Calculated properties

Calculations on a Mg7Au2In(114) slab (I4/mmm) with r2SCAN yield a work function of 3.90 eV.

With r2SCAN, we obtain for the (130) surface of Ti2NbSn (Cmcm) a work function of 4.01 eV.

Calculations on an ordered Ni3Ge0.5Si0.5(112) slab (P4/mmm) (no spin) with r2SCAN yield a work function of 5.02 eV.

Calculations on a Rh4Pt5(110) slab (I4/mmm) with r2SCAN yield a work function of 5.40 eV.

Calculations on a Cu8Si(301) slab (I4/mmm) with r2SCAN yield a work function of 4.90 eV.

With r2SCAN, we obtain for a Hf3Ag4Ga4(010) slab (Immm) a work function of 4.44 eV.

With r2SCAN, we obtain for the (110) surface of ZrPd2 (I4/mmm) a work function of 4.07 eV.

Calculations on a Ti3Nb2Ga3(0001) slab (P63/mcm) with r2SCAN yield a work function of 3.73 eV.

With r2SCAN, we obtain for a Fe3Co4Ge2(11-20) slab (P-3m1) a work function of 4.75 eV.

With r2SCAN, we obtain for the (10-10) surface of Zr6NiSb2 (P-62m) (no spin) a work function of 3.90 eV.

Calculations on the (101) surface of LaNiGeH (P4/nmm) (no spin) with r2SCAN yield a work function of 3.89 eV.

Calculations on a ZrTiN(001) slab (Pmmn) with r2SCAN yield a work function of 3.51 eV.

With r2SCAN, we obtain for a SrPt2As2(10-1) slab (P21/c) a work function of 4.11 eV.

With r2SCAN, we obtain for a MnPd2(013) slab (Pnma) a work function of 4.63 eV.

With r2SCAN, we obtain for a Li2Ag6Al(201) slab (P42/mnm) a work function of 4.00 eV.

Calculations on the (213) surface of Fe2Co (I4/mmm) with r2SCAN yield a work function of 4.14 eV.